Calculated properties

- orthorhombic AgLaBaTeS₂ (space group No. 63): HSE06 hybrid DFT computed minimum direct energy gap 1.93 eV, bandgap calculated with spin–orbit coupling (SOC) 1.82 eV, computed min. direct gap (incl. SOC) 1.84 eV
- Rb3K3Bi2 (space group P3m1): HSE06 hybrid DFT computed minimum direct energy gap 0.40 eV, bandgap calculated with spin–orbit coupling (SOC) 0.00 eV
- Li2Pb2CuB4O10 (space group C2/c): HSE06 hybrid DFT computed minimum direct energy gap 4.23 eV, bandgap calculated with spin–orbit coupling (SOC) 4.18 eV
- tetragonal TaCs₂I₅Cl (space group No. 107): HSE06 hybrid DFT computed minimum direct energy gap 1.30 eV
- orthorhombic Ba₂OSe (space group No. 31): HSE06 hybrid DFT computed minimum direct energy gap 2.90 eV, bandgap calculated with spin–orbit coupling (SOC) 2.87 eV
- tetragonal AuTl₂Br₄ (space group No. 123): HSE06 hybrid DFT computed minimum direct energy gap 1.41 eV, bandgap calculated with spin–orbit coupling (SOC) 1.31 eV
- orthorhombic Cs₄P₂Se₆·4H₂O (space group No. 58): HSE06 hybrid DFT computed minimum direct energy gap 2.75 eV, bandgap calculated with spin–orbit coupling (SOC) 2.72 eV
- monoclinic HgCsHF₆ (space group No. 8): HSE06 hybrid DFT computed minimum direct energy gap 2.05 eV, bandgap calculated with spin–orbit coupling (SOC) 2.06 eV, computed min. direct gap (incl. SOC) 2.10 eV